Simulation summary

According to r²SCAN+rVV10, Pb$_2$OI$_2$ (space group C2/m) has a nearest neighbours (Pb–O) of 2.15 Å and a nearest neighbours (Pb–I) of 3.25 Å.
At the r²SCAN+rVV10 level, HgSiSe3 (space group P-1) shows an electron mass (at 6° from b) of 0.58 m_e, an electron mass (at 9° from the normal to the bc plane) of 2.3 m_e and an electron mass (at 7° from the normal to the ab plane) of 3.0 m_e.
According to r²SCAN+rVV10, BaAgAmS3 (space group C2/m) has a net magnetic moment of 1.0 μB/atom.
According to DFT (r2SCAN), the 193Ir Mössbauer spectrum of IrPtZn$_2$ (space group P4/mmm) has an isomer shift against Ir metal (Ir) of -1.37 mm/s.
According to r²SCAN+rVV10, Cs$_2$LiMnS$_4$ (space group Fddd) has a formation energy of -1.1 eV/atom.
At the r²SCAN shifted to the HSE06 gap level, CsRbSeO$_3$ (space group P$\bar{3}$m1) shows an onset of direct absorption at 1 per μm of 5.75 eV, a computed onset above band gap of 0.19 eV, an onset of direct absorption at 10 per μm of 5.76 eV, a direct absorption at 589 nm of 0.00 per μm and an efficiency of an ideal solar cell 0.5 μm thick by direct absorption of 0.0 %.
At the DFT (r2SCAN) level, Mg$_2$Ag$_9$Zn (space group P4/mmm) shows a formation energy of -0.1 eV/atom.
At the DFT (r2SCAN) level, CaPtCuGa$_2$ (space group P4/nmm) shows an electrons per atom (filled shells, Ga 4p) of 2.5 and a band centre from the Fermi level (filled shells, Ga 4p) of -3.15 eV.
According to r²SCAN+U, Tl$_2$CoF$_6$ (space group C2/m) has a resistivity times mean free path along worst axis of 195 ×10⁻¹⁶ Ω m².
According to DFT (r2SCAN), TiRhPtSn (space group I-4m2) has a field gradient Vzz (Ti) of 1.81 ×10²¹ V/m², a field gradient's asymmetry (Ti) of 0.00, a quadrupole coupling size (Ti) of 10.8 MHz, a highest NQR line (Ti) of 2.32 MHz, a field gradient Vzz (Rh) of -1.20 ×10²¹ V/m² and a field gradient's asymmetry (Rh) of 0.00.
At the DFT (r2SCAN) level, LaPd2Ga2 (space group I4/mmm) shows a bulk modulus of 99 GPa.
At the DFT (r2SCAN) level, Sc$_2$Mg$_5$Al (space group Amm2) shows a shear modulus of 28.2 GPa, a Young's modulus of 71.6 GPa, a Poisson ratio of 0.27, a density of 2.30 g/cm³, a hydrostatic bulk modulus of 51.8 GPa and a universal anisotropy index of 0.60.
At the r²SCAN+rVV10 level, C$_9$H$_{18}$N$_4$O$_5$ (space group P2$_1$) shows a mean Bader basin volume (C) of 7.7 Å³, a mean Bader basin volume (H) of 4.2 Å³, a mean Bader basin volume (O) of 18.3 Å³ and a mean Bader basin volume (N) of 14.2 Å³.
According to r²SCAN+rVV10, C6H4Cl3N (space group P21) has a mean Bader basin volume (C) of 9.3 Å³, a mean Bader basin volume (H) of 4.9 Å³, a mean Bader basin volume (N) of 15.7 Å³ and a mean Bader basin volume (Cl) of 28.8 Å³.
At the DFT (r2SCAN) level, Ba$_2$PdGe$_3$ (space group Fmmm) shows an absorption of a small sphere in water (400 to 700 nm) of 14 μm²/μm³ and an absorption of a small sphere in water (700 to 1350 nm) of 8.0 μm²/μm³.
At the hybrid DFT (HSE06) level, RbSr$_2$RuO$_5$ (space group Immm) shows a computed band gap of 2.7 eV.